Computed values

non-crystalline In₀.₈₄Zn₀.₁₆O₁.₄₂ by r2SCAN (remark: a learned potential made the glass) → ε(0) 15.063
amorphous Si58Al36B6 oxide by r2SCAN (remark: a learned potential made the glass) → ε(0) 4.700